Calculated properties

[DFT-r2SCAN] MnRhCoSi (space group F-43m, no. 216): cell volume per atom = 12.2 Å3/atom
[optB88-vdW] LuBiO3 (space group R-3, no. 148), 2 GPa: cell volume per atom = 15.2 Å3/atom
[r²SCAN+SOC] Ti3VAl2N2 (space group P3m1): cell volume per atom = 12.7 Å3/atom
[rVV10] Sb4Se3 (space group R-3m, no. 166): cell volume per atom = 29.7 Å3/atom
[DFT (LDA)] Cu4SnPbSe6 (space group Cm): cell volume per atom = 22.7 Å3/atom
[GFN1-xTB (tight binding)] InGaN2 (space group I-42d, no. 122), under biaxial strain of +1% in the (001) plane: cell volume per atom = 14.9 Å3/atom
[DFT-PBEsol] Pb5SSe2Te2 (space group R3m, no. 160): cell volume per atom = 29.7 Å3/atom
[PET-OMat-S (machine-learned potential)] Hf2VAu (space group P4/mmm, no. 123): cell volume per atom = 18.7 Å3/atom